We ran PBE0-D3(BJ)//ωB97X-D3(BJ) on the gas-phase dissociation ReBr → Re + Br (remark: not checked against measurements; includes a large, rough spin-orbit shift; a ground state's spin is unsure) and found that its bond dissociation energy at 0 K is 2.89 eV. When an O atom (bonded to 1 In and 3 Zn; 1.85 Å from the defect) at interstitial H (charge -1; as a hydroxyl; nearest metals Zn at 2.2 Å, Zn at 2.4 Å, Zn at 2.4 Å, In at 2.6 Å and Zn at 2.7 Å) in amorphous In-Zn mixed oxide with a molar In-to-Zn ratio of 1:3 is calculated with r2SCAN meta-GGA (remark: such values missed their lab check; a learned potential made the glass; it may ionize in a larger cell; metals trap two of the electrons, and in HSE06 such forms are almost never as stable as charge +1; includes a lasting rearrangement of the glass), the quadrupole coupling C_Q of ¹⁷O is 3.13 MHz and the field-gradient asymmetry η is 0.71. We ran PBEsol on HSE06 geometries on a vacancy of Al next to a vacancy of O in theta-Al2O3 (C2/m) (charge -2, spin 1/2, on the Al site with 4 O at a mean 1.77 Å and the O site with 3 Al at a mean 1.83 Å, about Cs symmetry, nucleus: Al with 5 O at 1.85 to 1.99 Å, with the most spin, mean of 2 alike) (remark: the isotropic part lacks core polarization) and found that its isotropic ²⁷Al hyperfine coupling a is 323 MHz and its axial ²⁷Al hyperfine coupling b (A∥ = a + 2b) is 17.7 MHz. We ran RPBE//rev-vdW-DF2 on the reaction OH* → H* + O* on Si-terminated tetragonal MoSi2(112) precovered with 12.1 O per nm² (A = 1.24 nm²) (remark: the layer has a lower arrangement that the search missed; the barrier may be too high, as the path starts above the reactants' lowest state; the surface itself rearranges; may include a further rebuilding of the surface) and found that its energy of the transition state less that on the clean surface, both relative to the gas is 0.00 eV. We ran HSE06 on r2SCAN+rVV10 geometries on HfO2 (Pca2₁) ((111) orientation, -1% biaxial strain, uniform P reversal, +P → tetragonal → -P) and found that its calculated band gap (at the transition state) is 6.44 eV. When the (Mg_{Zn} + V_{Zn}) complex in InGaZnO4 (IGZO) (#10) (Ga and Zn ordered in rows, charge -1, spin 1/2, about C1 symmetry, nucleus: O with 1 Ga at 1.89 Å and 1 Zn at 1.99 Å, with the most spin) is calculated with HSE06 hybrid DFT (remark: this charge is never the stable one), the principal ¹⁷O hyperfine value (smallest in size) is 78.6 MHz, the principal ¹⁷O hyperfine value (middle in size) is 79.8 MHz, the principal ¹⁷O hyperfine value (largest in size) is -301 MHz and the core-polarization part of the isotropic ¹⁷O hyperfine coupling is 109 MHz. We ran harmonic transition-state theory on optB88-vdW//rev-vdW-DF2 on H atom transfer from adsorbed Si2H6 to the Si-terminated (112) surface of tetragonal WSi2, leaving SiH3SiH2* (remark: the same calculation in rev-vdW-DF2 missed its lab check on barriers) and found that its log10 of the forward rate constant in s⁻¹ (200 °C) is 8.7, its log10 of the forward rate constant in s⁻¹ (300 °C) is 9.2, its log10 of the forward rate constant in s⁻¹ (400 °C) is 9.6, its log10 of the backward rate constant in s⁻¹ (300 °C, per site at unit coverages) is -0.7 and its log10 of the reaction probability per collision from the gas (300 °C) is -2.1. We ran optB86b-vdW on a stack of MoS2, WS2 and WS2 (bottom to top) in AbA BaB AbA stacking (sites lettered from the bottom, anions in capitals, strained to a common lattice) (remark: not checked against measurements) and found that its lattice constant is 3.166 Å, its interlayer binding energy (per interface) is 25.27 meV/Å², its electrostatic potential step (vacuum above minus below) is 34.2 mV and its out-of-plane 2D polarization (positive upward) is 0.303 pC/m.